First-principles data

formula; symmetry; system; functional; result
MgAl2O4 spinel; Fd-3m; Rh on Mg's site; DFT (r2SCAN); "minimum Rh–O interatomic distance in charge state +1 1.93 Å; displacement of Rh from the lattice site in charge state +1 0.19 Å; minimum Rh–O interatomic distance in charge state 0 2.06 Å; displacement of Rh from the lattice site in charge state 0 0.01 Å; minimum Rh–O interatomic distance in charge state -1 2.09 Å; displacement of Rh from the lattice site in charge state -1 0.13 Å"
ferroelectric LiTaO3; R3c; Rh dopant on a Ta site; DD-RSH-CAM; "minimum Rh–O interatomic distance in charge state -1 1.93 Å; displacement of Rh from the lattice site in charge state -1 0.08 Å; minimum Rh–O interatomic distance in charge state -2 2.01 Å; displacement of Rh from the lattice site in charge state -2 0.11 Å; minimum Rh–O interatomic distance in charge state -3 2.05 Å; displacement of Rh from the lattice site in charge state -3 0.09 Å"